Computed values

GGA-PBEsol run on cubic perovskite SrSnO3 finished: static dielectric constant = 78; vs observed: SrSnO3 (Pnma): static permittivity 12 (ceramic)
GGA-PBEsol run on RhNiAl2 [C2/m] finished: lowest optical phonon at the zone centre (negative if imaginary) = 149.8 cm⁻¹
PET-MAD-S 1.6 (machine-learned potential) run on TaSiGe2 [R3m] finished: lowest optical phonon at the zone centre (negative if imaginary) = 26.03 cm⁻¹
GGA-PBEsol run on ordered Sn1.5Si3.5C [P3m1], at 2 GPa finished: change in volume = -2.537 %
r²SCAN+D4 run on Cd2AsF [R3m], at 2 GPa (remark: doubtful) finished: density of states within about 0.2 eV of the Fermi level = 0.009 states/eV per atom
non-SCC DFTB (tight binding) run on diamond (C) (remark: without LO-TO splitting) finished: highest zone-center phonon frequency = 1365 cm-1; vs observed: highest zone-centre phonon 1332 cm⁻¹ (diamond, single crystal, T2g, Raman)
GGA-PBE run on PbCdI4 [P2/m] (remark: doubtful: it includes the strain energy of another functional's geometry) finished: formation energy = -0.7 eV/atom
GGA-PBE run on WMn3O8 [C2/m], on the lattice of CrMn3O8 finished: density of states within about 0.4 eV of the Fermi level = 0.407 states/eV per atom, spin polarisation near the Fermi level = -27.43 %, largest spin moment on one atom = 2.450 μB
GGA-PBE run on Ta5CrN6 [P-31m] finished: density = 13.68 g/cm³, mean distance to the nearest neighbour = 2.195 Å, lattice constant a = 5.023 Å, lattice constant c = 5.784 Å, mean distance from the Cr site to its 6 nearest neighbours = 2.178 Å
GFN1-xTB (tight binding) run on HfGeSi4N8 [Pm] finished: calculated smallest direct gap = 2.083 eV
HSE run on rhombohedral GeTe, at 1 GPa finished: calculated smallest direct gap = 0.942 eV
PET-OMAD-S (machine-learned potential) run on SnGeS3Se [Ima2], +3% biaxial strain in the (001) plane, other dimensions held finished: energy relative to the unstrained cell = 11.39 meV/atom, mean in-plane stress, positive in tension = 2.601 GPa